Computed values

| Formula | Symmetry | Case | Method | Remark | Migration energy for three-dimensional diffusion excluding zero-point energy [eV] | ZPE-corrected 3D migration barrier (ZPE from r2SCAN) [eV] |
|---|---|---|---|---|---|---|
| tantalum heminitride | P3̄1m, #162 | diffusion of interstitial argon | RPBE on rescaled r2SCAN geometries | not checked against measurements; the lowest interstitial has a host atom off its site, which may take a high barrier to reach; in the undisturbed crystal it would dissolve less, bind to vacancies more strongly and perhaps move faster; the small cell strains the saddle, raising its energy | 1.19 | 1.19 |
| TiAlN2 | I41/amd | B migration by the interstitial mechanism, on the way B takes a site of N and pushes that atom out | PBEsol on rescaled r2SCAN geometries | not checked against measurements | 1.08 | 1.04 |
| cobalt monosilicide | P2₁3, #198 | diffusion of interstitial hydrogen | RPBE on rescaled r2SCAN geometries | not checked against measurements; one hop wasn't confirmed by a DFT saddle, so a barrier may be higher | 0.86 | 0.86 |
| wolfram | Pm3̄n, #223 | diffusion of interstitial boron | PBEsol on rescaled r2SCAN geometries | the same calculation in r2SCAN missed its lab check on diffusivities | 0.66 | 0.63 |